DFT results

Crystal; Case; Functional; Remark; Result
gas-phase reaction Ge(NHMe)4 → Ge(NHMe)3 + NHMe; -; a collision-limit estimate on ωB97M-V//PBE0-D3(BJ); not checked against measurements; "upper bound on log10(k∞/s⁻¹) at 200 °C -16.9; upper bound on log10(k∞/s⁻¹) at 300 °C -10.5; upper bound on log10(k∞/s⁻¹) at 400 °C -6.0"
dissociation of adsorbed SiH3F into SiH3* and F* on Si-terminated Mo3Si(110); -; rev-vdW-DF2; this method missed its lab check; "activation barrier relative to the adsorbed reactant 0.51 eV; E_a,app (from the gas-phase reactant) -1.05 eV"
amorphous SiO2 with 4.1×10¹⁴ OH/cm²; "reaction Ru(chd)(CO)3 → Ru(chd)(CO)2* + CO (Ru(chd)(CO)3 = tricarbonyl(1,3-cyclohexadiene)ruthenium) at a full inhibitor layer of butylphosphonic acid (bound by BuPO3H2 + OH* → PC4H10O3* + H2O; 3.4 per nm²), less one molecule per cell,, 1.45 nm² slab cell, gas phase at 10 Pa"; transition-state theory on optB88-vdW//r2SCAN+rVV10; "not checked against measurements; from a constrained structure, not a true saddle; one patch of a glass that a learned potential made; the slab has a lower form; with estimated vibrations"; "log10 of net reaction events per site per second at 150 °C, disregarding competing reactions -11.8; log10 of net reaction events per site per second at 250 °C, disregarding competing reactions -9.6; log10 of net reaction events per site per second at 350 °C, disregarding competing reactions -8.1"
polar orthorhombic (Pca21) HfO2 with Mn on 9.38% of the cation sites and compensating vacancies on 4.69% of the O sites; stress-free, one quasi-random Hf29Mn3O61 cell; r2SCAN+rVV10; the polar phase is strongly distorted; "average Born effective charge of Mn 2.53 e; average Born effective charge of Hf 5.14 e; average Born effective charge of O -2.57 e"
O2 adsorbed on Cl-terminated Ge(100)-(2×1) with one Cl per dimer atom; adsorbed without dissociation, 0.78/nm²; RPBE-D3//r2SCAN+rVV10; "not checked against measurements; distant slab atoms move, so it may depend on the cell's size; at best metastable, as a reacted form is lower in r2SCAN+rVV10; a bond of the surface opens"; adsorption energy, negative when adsorption is favourable 0.05 eV
Si3Ge (space group P-4m2) in which As replaces 2.08% of the Si atoms (7.5×10²⁰ cm⁻³); ordered alloy, periodic array of neutral dopants, site beside 2 Si and 2 Ge, at the undoped r2SCAN lattice, site symmetry mm2, no spin-orbit coupling; TASK on r2SCAN geometries; "the same calculation in HSE06 missed its lab check; another form is close in energy, and other methods may prefer it"; calculated Δ(E_C − E_V) of the pristine host with the same density n of jellium-compensated electrons -0.025 eV
hydroxylated (-111) face of monoclinic-phase HfO2 with singly coordinated OH at 2.3 nm⁻² and bridging OH at 2.3 nm⁻²; "band of the skeletal bend at C bonded to C and three F (mixed with the skeletal bend at C bonded to C and two O; the highest in wavenumber of 4 such; one mode per cell) at the reacting site after the step OH* + CF3COOH → O2CCF3* + H2O, computational cell 1.3 nm² in area"; rev-vdW-DF2; "not checked against measurements; the product may have lower forms"; IR intensity per cell with the field normal to the surface 28 km/mol
amorphous In-Ga-Zn oxide (In:Ga:Zn = 10:1:1); "O atom (bonded to 2 In and 1 Ga; 3.53 Å from the defect) at interstitial H (charge -1; as a hydroxyl; nearest metals Zn at 2.5 Å, In at 2.6 Å, In at 2.6 Å, In at 3.0 Å and In at 3.3 Å)"; HSE06 on r2SCAN geometries; "such values missed their lab check; a learned potential made the glass; it may ionize in a larger cell; metals trap two of the electrons, and in HSE06 such forms are almost never as stable as charge +1"; oxygen-17 quadrupolar coupling C_Q 4.97 MHz
Ni(111) slab with a SiCl adsorbate layer; slab area 0.85 × 10⁻¹⁴ cm² per cell; rev-vdW-DF2; -; "work function at a coverage of 1.2 per nm² 5.27 eV; mean atoms-in-molecules (Bader) net charge per adsorbate at 1.2 per square nanometre 0.50 e; work function at a coverage of 3.5 per nm² 5.13 eV; mean atoms-in-molecules (Bader) net charge per adsorbate at 3.5 per square nanometre 0.52 e; work function at a coverage of 4.7 per nm² 5.15 eV; mean atoms-in-molecules (Bader) net charge per adsorbate at 4.7 per square nanometre 0.49 e"
bare Ru(0001); ordered monolayer of the alkyne C20H38 (R-C≡CH → RCC* + ½ H2, R = octadecyl), 4.54 molecules per nm², 2 per cell; rev-vdW-DF2; "this kind of calculation missed its lab check; such changes were mostly too negative"; work function change upon coating -1.37 eV
Si-O bond-breaking step in wet etching of a silylated oxide or low-k film by aqueous H2PO4⁻ (cluster model Si(CH3)3-OSi(OH)3); 3 extra explicit H2O, [etchant] = 1 M, direct route, no adduct; ωB97M-V/C-PCM//B3LYP-D4; this method missed its lab check; "reactant-complex free energy at 25 °C, referenced to the free reactants 2.9 kJ mol⁻¹; Gibbs energy of the transition state relative to the separated reactants (Si-O forms and Si-O breaks, 25 °C) 118.2 kJ/mol; product-complex free energy at 25 °C, referenced to the free reactants 13.5 kJ mol⁻¹"
amorphous mixed oxide of indium, gallium and zinc in the atomic proportions 2:1:2; "O atom (bonded to 1 In and 2 Ga; 2.79 Å from the defect) at interstitial H (charge -1; as a hydroxyl; nearest metals Zn at 2.5 Å, In at 2.6 Å, Ga at 2.6 Å, Zn at 2.6 Å and Zn at 2.7 Å)"; LAK on r2SCAN geometries; "such values missed their lab check; a learned potential made the glass; it may ionize in a larger cell; metals trap two of the electrons, and in HSE06 such forms are almost never as stable as charge +1"; oxygen-17 quadrupolar coupling C_Q 5.07 MHz
neutral K atom interacting with a neutral Rh atom in vacuum; lowest electronic state found, head-on collision, vs. center-of-mass energy; scalar-relativistic CCSD(T); not checked against measurements; "distance of closest approach at 1 eV 1.828 Å; distance of closest approach at 3 eV 1.695 Å; distance of closest approach at 10 eV 1.502 Å; distance of closest approach at 30 eV 1.285 Å; distance of closest approach at 100 eV 1.024 Å; distance of closest approach at 300 eV 0.804 Å"
1L-SnS (SnS-type); at +4% strain along the armchair axis with the other axis held, uniform polarization reversal at fixed lattice, at the transition state; r2SCAN+rVV10; not checked against measurements; "closest Sn–S contact around 5-coordinate Sn 2.54 Å; maximum Sn–S bond length for Sn with coordination number 5 3.37 Å"
InGaZnO4 with an amorphous structure; "O atom (bonded to 2 In and 1 Ga; 3.63 Å from the defect) at an O vacancy holding two H (charge +2; as one H on metal and a hydroxyl; the missing O was bonded to 2 Ga and 1 Zn; nearest metals Ga at 2.0 Å, Zn at 2.1 Å, Ga at 2.5 Å, Ga at 3.1 Å and In at 3.4 Å)"; HSE06 on r2SCAN geometries; "such values missed their lab check; a learned potential made the glass"; oxygen-17 quadrupolar coupling C_Q 5.82 MHz
amorphous Al2O3 with 7.2 OH per nm²; inhibitor layer of hexafluoroacetylacetone (enol) (bound by Hhfac + OH* → C5HO2F6* + H2O), 1.11 nm² cell; r2SCAN+rVV10; "this method missed its lab check on layers' densities and losses; one patch of a glass that a learned potential made; the slab has a lower form"; "mean reaction energy of the molecules added between 0 and 0.9 per nm² -0.92 eV; mean reaction energy of the molecules added between 0.9 and 1.8 per nm² -1.00 eV; mean reaction energy of the molecules added between 1.8 and 2.7 per nm² 0.01 eV; mean reaction energy of the molecules added between 2.7 and 3.6 per nm² 1.31 eV"
the reaction CH3CCHCCH3* → CH3CCHCCH2* + H* on Al-terminated θ-CuAl2(001); -; harmonic transition-state theory on RPBE//rev-vdW-DF2; -; "log10 of the forward rate coefficient in s⁻¹ at 200 °C 1.0; log10 of the forward rate coefficient in s⁻¹ at 300 °C 3.0; log10 of the forward rate coefficient in s⁻¹ at 400 °C 4.5; log10 of the reverse rate constant in s⁻¹ at 300 °C, per site at unit coverages 2.9"
oxygen vacancy in amorphous In–Ga–Zn–O (In:Ga:Zn = 3:1:2); -; HSE06 (relaxed in HSE06); "a learned potential made the glass; probably too shallow; leaves out levels buried in the valence band; some of its traps are shallow in r2SCAN, and may ionise in a larger cell"; σ of the occupied KS defect level over sites, charge 0 0.31 eV
clean TiN(100) slab; "surface Ti atom (bonded to 5 N, and to N of the adsorbate; level with the adsorbate-free surface's top heavy atom; one of 2 alike) beside intact adsorbed benzotriazole, adsorbed at an areal density of 0.86/nm²"; r2SCAN ΔSCF on r2SCAN+rVV10 geometries; "its lab check passed, but had no case like this; its calibration, in a metal, may not carry over"; E_B(Ti 2p3/2) (E_F = 0, calibrated to one experimental line) 454.85 eV
surface reaction N(CH3)2(ads) + O(ads) → CH3NCH2(ads) + OH(ads) on Cu(111); -; r2SCAN+rVV10//rev-vdW-DF2; the same calculation in rev-vdW-DF2 missed its lab check; E_TS − E_IS, with the reactants adsorbed separately as the initial state 0.97 eV
peroxide defect formed by hole self-trapping (charge state +2) in amorphous In-Ga-Zn-O (In:Ga:Zn = 4:1:1); charge +2, as a peroxide ion, with O bonded to In at 2.17 Å, In at 2.29 Å, In at 2.37 Å, and O bonded to Zn at 1.99 Å, In at 2.18 Å; r²SCAN; a learned potential made the glass; "length of the O-O bond 1.519 Å; largest harmonic vibrational wavenumber with only the defect atoms free to move 807 1/cm; mean Bader charge on those oxygen atoms -0.70 e"
intermediate in the aqueous cleavage of the Si-N bond of Si(OH)3-NHBH2 (a cluster model of SiBN) by acid hydrolysis with H3O⁺; "3 further explicit waters, etchant at 1 mol/L, associative path; at this point: adduct"; ωB97M-V/SMD//B3LYP-D4; -; "Si-N Wiberg bond order (bond to the leaving group) 0.38; IAO partial charge of the central Si 1.88 e; IAO partial charge of the leaving nitrogen atom -0.83 e"
otherwise hydrogen-covered (0001) face of 4H-SiC with bilayer steps; "reaction PH2* → PH* + H* (decomposition of an adsorbed fragment; the group's H moves to a surface C atom that is two bonds from its site) at two neighbouring atoms of a step's edge (C-PH2 and bare C), slab model with a 2.62 nm² lateral cell"; transition-state theory on rev-vdW-DF2//r2SCAN+rVV10; r2SCAN+rVV10 missed its lab check on barriers; "log10 of the rate coefficient in s⁻¹ for crossing the barrier from the path's starting point at 1100 °C 11.6; log10 of the rate coefficient in s⁻¹ for crossing the barrier from the path's starting point at 1350 °C 11.8; log10 of the rate coefficient in s⁻¹ for crossing the barrier from the path's starting point at 1600 °C 12.0"
the aqueous conversion of [Hf(NO2)(OH)3(H2O)2] (distorted octahedral, singlet, ligand bound by 1 O) to [Hf(NO2)(OH)3(H2O)3] (pentagonal bipyramidal, singlet, ligand bound by 1 N); "balanced by liquid water; ligand, in any protonation state: nitrite"; r2SCAN-D4/SMD//B3LYP-D4 with no outer waters; not checked against measurements; standard Gibbs free energy change at 25 °C 29.8 kJ mol⁻¹